Computed values

According to optB86b-vdW, Pt$_2$P$_3$N (No. 4) (remark: doubtful: it includes the strain energy of another functional's geometry) has an energy of mixing from PtN2 and PtP2 in the Pa-3 structure of 70.97 meV/atom.
According to HISS, PtPN (No. 198) (remark: doubtful: it includes the strain energy of another functional's geometry) has an energy of mixing from PtN2 and PtP2 in the Pa-3 structure of -124.2 meV/atom.
According to HSE, Pt$_4$P$_3$N$_5$ (No. 146) (remark: doubtful) has an energy of mixing from PtN2 and PtP2 in the Pa-3 structure of 30.36 meV/atom.